{"formula": "Ti2VO4", "sg": "Fdd2, orthorhombic", "case": "temperature: 900, grain: 50", "xc": "r2SCAN+U", "remark": "without scattering by spins", "lattice thermal conductivity along the most conductive direction at 900 K (BTE, r2SCAN+U) [W/m-K]": 4.34, "average lattice thermal conductivity of the isotopically pure crystal at 900 K (BTE, r2SCAN+U) [W/m-K]": 3.53, "lattice thermal conductivity along the a axis at 900 K from the Boltzmann transport equation with r2SCAN+U [W/m-K]": 3.37, "κ_lat,b (900 K, BTE, r²SCAN+U) [W/m-K]": 2.87, "lattice thermal conductivity along the c axis at 900 K (BTE, r2SCAN+U) [W/m-K]": 4.34}